| formula | space group | system | theory | remark | result |
|---|---|---|---|---|---|
| polar orthorhombic (Pca21) ZrO2 with uncompensated vacancies on 4.69% of the O sites | - | stress-free, Zr32O61 cell, uniform polarization reversal through the tetragonal structure | r²SCAN | the same calculation in r2SCAN+rVV10 missed its lab check; real films switch at far lower fields | intrinsic coercive field from the path's steepest slope (forward) 10.9 MV/cm; intrinsic coercive field from the path's steepest slope (backward) 11.0 MV/cm |
| a-InGaZnO4 | - | interstitial H (charge 0; as H on metal; nearest metals Zn at 1.7 Å, In at 1.9 Å, Ga at 2.8 Å, Zn at 2.8 Å and In at 2.9 Å) | LAK on r²SCAN geometries | not checked against measurements; a learned potential made the glass; the structure isn't a minimum in HSE06; this form is never the stable one in HSE06 | standard deviation of the whole ESR pattern from In, Ga and H hyperfine splittings 14.0 mT; standard deviation of the whole ESR pattern from In, Ga and H hyperfine splittings (without the nucleus that adds most) 9.6 mT; participation ratio of the spin (as a share of a cell of about 170 atoms) 0.070 |
| single Ru adatom on Ru(0001) with a 3:1 Ru:Ge mixed surface layer | - | - | GGA-PBEsol | the added element's arrangement is assumed | distance to the nearest Ru atom (at its lowest site) 2.32 Å; height above the clean surface's outermost atom (at its lowest site) 1.42 Å; Bader charge (at its lowest site) -0.12 e; magnitude of its Hirshfeld spin moment (at its lowest site) 0.00 μB |
| a-InGaO (In:Ga = 1:5) | - | O atom (of a hydroxyl; neighbours Ga at 2.07 Å (which has 5 O), In at 2.24 Å (6 O), In at 2.26 Å (6 O); H at 0.978 Å; 0.98 Å from the defect) at interstitial H (charge +1; as a hydroxyl; nearest metals In at 2.4 Å, Ga at 2.5 Å, In at 2.6 Å, Ga at 3.0 Å and Ga at 3.4 Å) | HSE06 on r²SCAN geometries | such values missed their lab check; a learned potential made the glass | quadrupole coupling C_Q of ¹⁷O -5.24 MHz; field-gradient asymmetry η 0.25 |
| monoclinic HfO2 | P21/c | interstitial B, charge +3, C1 symmetry, atom: the defect's B, with 4 O and 3 Hf as neighbours | r²SCAN | the structure may be metastable in r2SCAN | single-atom (Einstein) wavenumber (stiffest axis, with all other atoms held) 1008 cm-1; single-atom (Einstein) wavenumber (middle axis, with all other atoms held) 923 cm-1; single-atom (Einstein) wavenumber (softest axis, with all other atoms held) 628 cm-1 |
| Zn/Ta co-substituted anatase TiO2 with 1 Zn and 2 Ta on the Ti sublattice per 8 f.u. | - | lowest-energy arrangement identified, zero stress, space group Cm (No. 8) | r²SCAN+rVV10 | not checked against measurements | share of O in the valence band edge 0.88; share of Zn in the valence band edge 0.08; share of Ti in the conduction band edge 0.91; share of Ta in the conduction band edge 0.07 |
| TiNI/TiN(100) with mixed N/Ti termination | - | - | rev-vdW-DF2 | - | net Bader charge on the adsorbate -0.49 e; work function change on adsorption (one adsorbate per 1.07 nm²) 0.98 eV; highest harmonic wavenumber of the adsorbate 771 cm-1 |
| abstraction NbF5(g) + CH3(g) → NbF4(g) + CH3F(g) | - | - | PW6B95-D3(BJ)//ωB97X-D3(BJ) | the same calculation in ωB97M-V missed its lab check on activation energies | activation enthalpy at 298 K (from separated reactants, doublet path) 80.2 kJ/mol |
| Si(111) with a full monolayer of CH3 in on-top sites | - | O atom (in CO2; bonded to C, and to Si of the surface) of reacted CO2 (turned into C2H3O2 (with CH3 from the slab, on Si)), surface coverage 0.87 nm⁻² | r²SCAN on r²SCAN+rVV10 geometries | other products may be lower | Bader charge of O (ground state) -1.41 e; Bader charge of O (with the core hole, counting its charge) -0.83 e; adsorbate's gain of Bader electrons with the core hole (which overstates the charge transfer) 0.45 |
| otherwise clean Si(001)-2×1 | - | reaction CH3* + H* → CH4(g) (recombinative desorption) at the two atoms of one dimer (Ge-CH3 and Ge-H), 2.36 nm² cell | HSE06-D3(BJ)//r²SCAN+rVV10 | r2SCAN+rVV10 missed its lab check on barriers; a higher saddle may lie on the way; other bonds change too; the surface rearranged as it relaxed | activation barrier 2.26 eV; reverse barrier (from the adsorbed products) 1.52 eV |
| gaseous HfF(NH2) | - | name: amidofluorohafnium | PBE0-D3(BJ)//ωB97X-D3(BJ) | not checked against measurements | anion vertical detachment energy 0.70 eV |
| gaseous FeF(CO)⁺ | - | quintet, cation of: carbonylfluoroiron | ωB97X-D3(BJ) | - | zero-point energy 0.253 eV; lowest harmonic wavenumber 42 cm-1; highest harmonic wavenumber 2383 cm-1 |
| bare α-Al2O3 (0001) substrate | - | O atom (bonded to C, and to Al of the surface; one of 2 alike) of intact adsorbed CoCp(CO)2, surface coverage 0.73 nm⁻² | r²SCAN on r²SCAN+rVV10 geometries | - | Bader charge of O (ground state) -1.27 e |
| (101) surface of α-cristobalite SiO2 with 4.9 Q³ silanols per nm² | - | reaction O-SiH2I* + H → O-SiH2* + HI (ligand's removal by a hydrogen atom; following O-H* + SiH2I2 → O-SiH2I* + HI; the grafted Si is bonded to one O of the surface), computational cell spanning 1.63 nm^2 | r²SCAN+rVV10 | - | change in the cell's outward dipole (after the step, with any gaseous product gone, from the surface before the step) 0.01 e Å |
| bare (001) surface of C54-TiSi2 | - | B atom (in B2H6; bonded to 3 H, and to Si and Ti of the surface) of reacted B2H6 (rearranged), surface coverage 0.64 nm⁻² | r²SCAN ΔSCF on r²SCAN+rVV10 geometries | not checked against measurements; the thin slab distorts; the surface is metastable, as it has a lower form; other products may be lower | core-level B 1s binding-energy shift (relative to B bonded to 4 H and B in gaseous B2H6, after adding the adsorbate-free surface's work function) -4.25 eV; initial-state part of the B 1s shift (relative to B bonded to 4 H and B in gaseous B2H6, after adding the adsorbate-free surface's work function) -0.65 eV; final-state (screening) part of the B 1s shift (relative to B bonded to 4 H and B in gaseous B2H6, after adding the adsorbate-free surface's work function) -3.60 eV |
| gas-phase ion-pair formation e⁻ + GeF4(PMe3) → GeF4⁻ + PMe3⁺ + e⁻ | - | - | ωB97M-V//ωB97X-D3(BJ) | not checked against measurements | thermochemical threshold energy at 0 K 7.13 eV |
| the reaction Mo(N(CH3)2)4(g) + 4 H2O2(g) → Mo(s) + 8 CO(g) + 16 H2(g) + 2 N2(g) | - | - | optB88-vdW//rev-vdW-DF2 | this method missed its lab check, putting depositions too far uphill | electronic reaction energy 1.73 eV; reaction free energy with each gas at 1 bar (200 °C) -15.23 eV; reaction free energy with each gas at 1 bar (300 °C) -17.99 eV; reaction free energy with each gas at 1 bar (400 °C) -20.78 eV |
| isolated neutral K–Ti atom pair | - | lowest-energy electronic solution found, vs. two non-interacting atoms | scalar-relativistic MP2 | not checked against measurements | interaction energy (0.25 Å apart) 5163.5 eV; interaction energy (0.3 Å apart) 3396.3 eV; interaction energy (0.35 Å apart) 2325.7 eV; interaction energy (0.4 Å apart) 1643.5 eV; interaction energy (0.45 Å apart) 1191.5 eV; interaction energy (0.6 Å apart) 532.2 eV |
| gas-phase reaction Si(NEtMe)(OMe)3 → Si(NEtMe)(OMe)2 + OMe | - | - | PBE0-D3(BJ) | - | Si-O distance to the leaving ligand in the reactant 1.637 Å; total Wiberg-Mayer bond order to the leaving ligand 0.75; relaxed force constant of the bond that breaks 466 N/m; Bader charge on the leaving ligand in the reactant -0.83 e; electronic dissociation energy to unrelaxed fragments 510 kJ/mol |
| gaseous Rh(acac)2 | - | name: bis(acetylacetonato)rhodium | ωB97M-V//ωB97X-D3(BJ) | not checked against measurements; a ground state's spin is unsure | adiabatic ionization energy 7.52 eV |
| (Zn, Hf) co-doped layered hexagonal GaN with 4.17% Zn and 4.17% Hf on the cation sites, layers held flat | - | cell and ions relaxed to zero stress, single Ga44Zn2Hf2N48 SQS cell | r²SCAN+rVV10 | - | volume per cation site 22.49 Å³; c/a ratio 1.417 |
| bare W(110) | - | MoCl5 adsorbed on a full inhibitor layer of bis(dimethylamino)dimethylsilane (bound by SiMe2(NMe2)2 → SiC4H12N* + C2H6N*; 1.3 per nm²), 1.48 nm² cell | transition-state theory on optB88-vdW//r²SCAN+rVV10 | not checked against measurements; the adsorbed precursor is ionized, so this holds only at about one per cell; with estimated vibrations | Arrhenius activation energy of molecular desorption (400 °C) 1.70 eV; log10 of the rate constant of molecular desorption in s⁻¹ (250 °C) 0.4; log10 of the rate constant of molecular desorption in s⁻¹ (400 °C) 4.1; log10 of the rate constant of molecular desorption in s⁻¹ (550 °C) 6.4 |
| gaseous NbH2 | - | name: niobium dihydride | r²SCAN-D4//ωB97X-D3(BJ) | not checked against measurements | adiabatic ionization energy (the cation is rearranged) 7.18 eV; vertical electron affinity 1.04 eV; adiabatic electron affinity 1.11 eV; anion vertical detachment energy 1.17 eV |
| inward diffusion of O at the Cu(111) surface | - | 2.0 O atoms/nm², from its most stable site up to 2.15 Å deep to that 2.15 to 4.3 Å deep | r²SCAN+rVV10 on rescaled rev-vdW-DF2 geometries | - | overall barrier (without zero-point energy) 1.32 eV |